Calculated properties

Compound  Symmetry  Method  Result
Cu3InTe4  P-4m2  r2SCAN+rVV10  states at Fermi level with spin-orbit coupling 0.45 per eV per atom
TiCoIr6  P4/mmm  DFT-r2SCAN  states at Fermi level with spin-orbit coupling 0.75 per eV per atom; cohesive energy with spin-orbit coupling 6.30 eV/atom
BiAmRu2O7  Imma  DFT-r2SCAN  states at Fermi level with spin-orbit coupling 0.34 per eV per atom
Mg4PdAu5  P4/mmm  DFT-r2SCAN  states at Fermi level with spin-orbit coupling 0.31 per eV per atom
Pd7Au3In  P1  DFT-r2SCAN  states at Fermi level with spin-orbit coupling 0.44 per eV per atom
Fe3Ni2Ir  Cmmm  DFT-r2SCAN  states at Fermi level with spin-orbit coupling 0.76 per eV per atom; cohesive energy with spin-orbit coupling 4.97 eV/atom
MnAu3In  P21/m  DFT-r2SCAN  states at Fermi level with spin-orbit coupling 0.25 per eV per atom
Ca2Au4Ga3Sb  P-4m2  DFT-r2SCAN  states at Fermi level with spin-orbit coupling 0.44 per eV per atom